Calculated properties

We ran r2SCAN meta-GGA on a neutral vacant Rh site in PtRhRuNb (No. 47) (32 atoms/cell) and found that its mean outward shift of the defect site's first shell of neighbours is -0.033 Å and its largest shift of a host atom is 0.069 Å.

When a neutral Ti-on-Zn antisite in AlZnTi$_{2}$ (No. 123) (32-atom supercell, referenced to the pure elements) is calculated with DFT-LDA (remark: doubtful: it includes the strain energy of another functional's geometry), the formation energy is 0.75 eV.

We ran DFT (PBEsol) on P substituting for N in Ti2AlN (P63/mmc) (1 in 8) and found that its density of states within about 0.4 eV of the Fermi level is 0.453 states/eV per atom.

We ran DFT (PBEsol) on Cd$_{2}$MgSTeSe (No. 15) (remark: doubtful: the cell and its end members may not have kept one structure) and found that its energy of mixing from MgCd2SSe2 and MgCd2STe2 in the Immm structure is 7.955 meV/atom.